| Formula | Symmetry | Functional | Volume [Å³ per atom] |
|---|---|---|---|
| Y3ZrTi2N6 | C2/m | HSE06 | 12 |